DFT-LDA predicts that beta-GaS [P63/mmc] (remark: doubtful) has an electron effective mass of 0.42 electron masses. DFT-LDA gives a two-dimensional crystal of rhombohedral Bi<sub>2</sub>Te<sub>2</sub>S [R3m, no. 160] (2-layer-thick film) (remark: doubtful) an ionization energy of 4.8 eV. r2SCAN+D3(BJ) predicts that substitutional nitrogen on the sulfur site in hexagonal ordered InSe<sub>0.5</sub>S<sub>0.5</sub> [P6<sub>3</sub>mc, no. 186] (substitution level 1/8) has a calculated widest gap near the Fermi level of 0.472 eV and a calculated gap between filled and empty levels of 0.096 eV. DFT (PBEsol) gives the (100) surface of B3NP2 [Imm2] (9.0 Å film) a surface energy of 1.3 J/m². WC gives the (010) surface plane of cotunnite (PbCl<sub>2</sub>) [Pnma, no. 62] (thickness t = 4.5 Å) an electron affinity of 4.0 eV. DFT (PBE) gives the (10-10) surface plane of trigonal CoGe<sub>2</sub> [P-3m1, no. 164] (thickness t = 5.3 Å) a density of states within about 0.2 eV of the Fermi level of 0.742 states/eV per atom and a spin polarisation near the Fermi level of -29.66 %. DFT (PBE) gives substitutional zinc on the platinum site in L12 PtNi<sub>3</sub> [Pm-3m, no. 221] (substitution level 1/8) a lattice constant a of 3.644 Å, a mean distance from the doped site to its 12 nearest neighbours of 2.562 Å and a change in volume per atom of -0.735 %. DFT (PBE) gives the (001) surface plane of orthorhombic BaSi [Cmcm, no. 63] (thickness t = 10.2 Å) (remark: doubtful: it includes the strain energy of another functional's geometry) a surface energy of 0.5 J/m². MACE-MPA-0 (machine-learned potential) gives orthorhombic Y<sub>3</sub>Sc<sub>5</sub>N<sub>8</sub> [Cmm2, no. 35] a bulk modulus of 189 GPa. DFT (PBE) gives monoclinic PdPt<sub>2</sub>Ni<sub>12</sub> [C2/m, no. 12] a formation energy of 0.0 eV per atom. DFT (PBE) predicts that the (10-10) surface of hcp Ru [P63/mmc] (7.0 Å film) has a density of states within about 0.2 eV of the Fermi level of 1.382 states/eV per atom. PBE+D3(BJ) predicts that substitutional iodine on the tellurium site (site 3 of 5) in trigonal Hf<sub>3</sub>Zr<sub>2</sub>S<sub>5</sub>Te<sub>5</sub> [P3m1, no. 156] (doped with 20% iodine) has a lattice constant a of 3.726 Å, a lattice constant c of 31.38 Å, a mean distance from the doped site to its 3 nearest neighbours of 2.934 Å and a change in volume per atom of 0.160 %. PET-MAD-S 1.6 (machine-learned potential) predicts that monoclinic BaPbBiSbS<sub>6</sub> [Cm, no. 8] (remark: doubtful: the cell and its end members may not have kept one structure) has an energy of mixing from Ba2BiSbS6 and Pb2BiSbS6 in the C2/m structure of 0.195 meV/atom. LAK predicts that monoclinic Al<sub>4</sub>GeO<sub>8</sub> [C2/m, no. 12] (remark: doubtful: it includes the strain energy of another functional's geometry) has a formation energy of -3.0 eV per atom. r2SCAN meta-GGA gives cubic LaY<sub>3</sub>N<sub>4</sub> [Pm-3m, no. 221] (remark: doubtful: the gap is so narrow that the bands may be crossed or inverted) a calculated band gap of 0.1 eV. r2SCAN meta-GGA gives NbP [I41md] a volume of 16 Å³ per atom. PET-OMAD-S (machine-learned potential) gives a neutral Si vacancy (7-fold site) in TiNiSi4 [R-3m] (24-atom cell, from the pure elements) a formation energy of 1.9 eV. DFT-LDA gives monoclinic CaAsP<sub>2</sub> [C2/m, no. 12] (remark: doubtful: it includes the strain energy of another functional's geometry) a formation energy of -0.6 eV per atom. DFT-LDA gives the (11-20) surface plane of hexagonal ZnTe [P6<sub>3</sub>mc, no. 186] (thickness t = 8.5 Å) an ionization energy of 5.5 eV. In the lab, ZnTe (F-43m) shows an ionisation energy of 5.79 eV. MACE-MPA-0 (machine-learned potential) gives the (11-20) surface plane of rhombohedral GaAlSbBi [R3m, no. 160] (thickness t = 4.5 Å) a surface energy of 0.4 J/m². LAK predicts that the (10-10) surface of PbSnS2 [R-3m] (7.1 Å film) has a calculated smallest direct gap of 1.172 eV. DFT-LDA predicts that substitutional iron on the titanium site in a sheet of TiSSe (doped with 8.33% iron) has a net spin moment of the cell of 2 μB and a largest spin moment on one atom of 1.353 μB. SCAN gives RbKSn2O3 [R-3m] a formation energy of -1.6 eV per atom. r2SCAN+rVV10 predicts that a neutral gallium vacancy in corundum-type Ga<sub>2</sub>O<sub>3</sub> (40-atom supercell, O-rich conditions) (remark: doubtful: it includes the strain energy of another functional's geometry) has a formation energy of 4.5 eV.